Calculated properties

AgIn2S3I (space group Cm); hybrid DFT (HSE06); computed energy gap 1.73 eV